Computed values

amorphous HfO2 with 6.7 OH/nm², reaction [CH3S]* + HfCl4 → Cl* + [CH3S]HfCl3 at a full inhibitor layer of methanethiol (bound by MeSH + OH* → CH3S* + H2O; 3.3 per nm²), less one molecule per cell,, supercell area 1.19 nm², p_gas = 10 Pa / transition-state theory on HSE06-D3(BJ)//r2SCAN+rVV10 (remark: not checked against measurements; from a constrained structure, not a true saddle; in the adsorbed product the ligand only bridges to the surface; one patch of a glass that a learned potential made; the true top may be higher; with estimated vibrations) / log10 of the backward rate constant (s⁻¹) at 250 °C: 7.2
F-covered TiN(111) with all sites of the next N plane occupied by F, (cyclopentadienyl)tris(dimethylamido)hafnium adsorbed, cell footprint 0.93 nm² / transition-state theory on optB88-vdW//r2SCAN+rVV10 (remark: not checked against measurements) / Arrhenius activation energy for molecular desorption (250 °C): 0.82 eV / log10 of the rate constant for non-dissociative desorption in s⁻¹ at 150 °C: 9.0 / log10 of the rate constant for non-dissociative desorption in s⁻¹ at 250 °C: 10.9 / log10 of the rate constant for non-dissociative desorption in s⁻¹ at 350 °C: 12.2 / log10 of the rate constant for non-dissociative desorption in s⁻¹ at 450 °C: 13.0
clean tungsten (110) surface, reaction [C6H5O3P]H* + HfCl4 → [C6H5O3P]HfCl3* + HCl at a full inhibitor layer of phenylphosphonic acid (bound by PhPO3H2 → PC6H6O3* + ½ H2; 2.0 per nm²), cell footprint 1.48 nm² / optB88-vdW//r2SCAN+rVV10 (remark: not checked against measurements) / saddle-point energy relative to the isolated reactants: -0.67 eV / reaction barrier from the adsorbed state: 0.66 eV / reaction energy from the separated reactants to the adsorbed products: -0.78 eV / reaction energy from the separated reactants to the separated products: -0.32 eV
Cl-passivated Si(100)-2×1 with each dimer atom bonded to one Cl, reaction Cl* + Hf(NEtMe)4 → NEtMe* + HfCl(NEtMe)3 (Hf(NEtMe)4 = tetrakis(ethylmethylamido)hafnium), supercell area 1.18 nm², p_gas = 10 Pa / transition-state theory on optB88-vdW//r2SCAN+rVV10 (remark: r2SCAN+rVV10 missed its lab check on sticking probabilities; a lower path may exist; an electron probably moves on adsorption; crowded by its periodic images) / Arrhenius activation energy of the surface reaction starting from the adsorbed state at 250 °C: 1.32 eV / log10 of the rate constant from the adsorbed state in s⁻¹ at 250 °C: -2.3
clean copper (111) surface, reaction [C7H7N]H* + Ru(EtCp)2 → [C7H7N]Ru(EtCp)* + EtCpH (Ru(EtCp)2 = bis(ethylcyclopentadienyl)ruthenium) at a full inhibitor layer of p-toluidine (bound by toluidine → C7H8N* + ½ H2; 4.0 per nm²), less one molecule per cell,, cell footprint 1.48 nm² / rev-vdW-DF2//r2SCAN+rVV10 (remark: not checked against measurements; a lower path may exist; a spectator ligand has slipped on or left its metal) / saddle-point energy relative to the isolated reactants: 1.77 eV / reaction barrier from the adsorbed state: 2.49 eV
clean ruthenium (0001) surface, TaCl5 adsorbed on a full inhibitor layer of (dimethylamino)trimethylsilane (bound by SiMe3(NMe2) → SiC5H14N* + ½ H2; 1.9 per nm²), less one molecule per cell,, cell footprint 1.57 nm² / transition-state theory on rev-vdW-DF2//r2SCAN+rVV10 (remark: not checked against measurements; with estimated vibrations) / Arrhenius activation energy for molecular desorption (400 °C): 3.62 eV / log10 of the rate constant for non-dissociative desorption in s⁻¹ at 250 °C: -16.9 / log10 of the rate constant for non-dissociative desorption in s⁻¹ at 400 °C: -9.1 / log10 of the rate constant for non-dissociative desorption in s⁻¹ at 550 °C: -4.2
methylated amorphous SiO2 (a model of SiOCH), with 2.8 Si-CH3 and 1.4 OH per nm², carrying the product of O-H* + MoCp2H2 → O-MoH2(C5H5)* + CpH, reaction MoH2(C5H5)* + H2 → MoH3(C5H5)* + H* (with that H on an atom that held the fragment), 1.45 nm² cell / ωB97M-V//r2SCAN+rVV10 with a CCSD(T) cluster correction (remark: not checked against measurements; one patch of a glass that a learned potential made; the slab may have a lower form) / saddle-point energy relative to the isolated reactants: 1.25 eV / reaction energy from the separated reactants to the adsorbed products: 1.05 eV
amorphous Si3N4 with 4.3 NH2 and 4.3 NH per nm², tricarbonyl(trimethylenemethane)ruthenium adsorbed on a full inhibitor layer of phenol (bound by phenol → C6H5O* + H*; 1.7 per nm²), less one molecule per cell,, 1.16 nm² cell, gas at 10 Pa / transition-state theory on ωB97M-V//r2SCAN+rVV10 (remark: not checked against measurements; one patch of a glass that a learned potential made; the slab has a lower form; with estimated vibrations) / log10 of the equilibrium fractional coverage by the intact molecule at 250 °C, ignoring reactions: -6.6
a-Al2O3 with 7.2 F/nm², reaction Hf(NEtMe)4 → Hf(NEtMe)3* + NEtMe* (Hf(NEtMe)4 = tetrakis(ethylmethylamido)hafnium), supercell area 2.22 nm², p_gas = 10 Pa / transition-state theory on optB88-vdW//r2SCAN+rVV10 (remark: r2SCAN+rVV10 missed its lab check on sticking probabilities; includes a rearrangement of the surface; one patch of a glass that a learned potential made; the slab has a lower form) / Arrhenius activation energy of the surface reaction starting from the adsorbed state at 250 °C: 0.81 eV / log10 of the rate constant from the adsorbed state in s⁻¹ at 250 °C: 4.9